Computed values

Formula  Symmetry  Functional  Volume [Å³/atom]
Ta4Nb3  P6/mmm  hybrid DFT (HSE06)  18.4